Calculated properties

## wz-GaN alloyed with P at an anion fraction of 2.08%, σ = 0, Ga48PN47 supercell
DFT (LDA) results
remark: not checked against measurements
electromechanical coupling kt²: 1.5 %